First-principles data

compound, space group, system, theory, remark, defect formation enthalpy ΔHf [eV]
Sb4S3Te3, -, "neutral S-on-Te antisite defect (STe) (site 1 of 3) in a sheet, supercell size: 20 atoms, reference: pure elements", PET-OMat-S (machine-learned potential), -, -0.36
ScGa2AlO6, No. 8, "neutral O monovacancy (VO) (next to 1 Ga and 2 Sc), supercell size: 30 atoms, reference: pure elements", SevenNet-l3i5 (machine-learned potential), -, 4.93
ZrCo2, No. 227, "neutral Co-on-Zr antisite defect (CoZr), in the zirconium-rich limit, using a cell of 24 atoms", PBEsol, doubtful, 1.85
WSSe, No. 164, "neutral S monovacancy (VS), supercell size: 24 atoms, reference: pure elements", PBE, doubtful: it includes the strain energy of another functional's geometry, 3.16
MnCo4Ni3, No. 115, "neutral Ni-on-Mn antisite defect (NiMn), supercell size: 32 atoms, reference: pure elements", PET-OMat-S (machine-learned potential), -, 0.07
HfZrGe2S2, P4mm, "neutral Zr vacancy, 24-atom cell, from the pure elements", TPSS, doubtful: it includes the strain energy of another functional's geometry, 3.75
CdZnSiO4, I212121, "neutral Si interstitial, 28-atom cell, from the pure elements", PBEsol, -, 2.81
PdPt3S4, No. 69, "neutral Pd-on-Pt antisite defect (PdPt) (site 2 of 2), supercell size: 24 atoms, reference: pure elements", LDA, doubtful: it includes the strain energy of another functional's geometry, -0.01